Computed values

At the r²SCAN-L level, orthorhombic ordered RbI1.75Cl0.25 (Amm2) (remark: doubtful: it includes the strain energy of another functional's geometry) shows a mixing energy relative to RbCl2 and RbI2 in the I4/mmm structure of 17.67 meV/atom.
At the r²SCAN+rVV10 level, orthorhombic RbICl (Cmcm) (remark: doubtful: the cell and its end members may not have kept one structure) shows a mixing energy relative to RbCl2 and RbI2 in the I4/mmm structure of -7.832 meV/atom.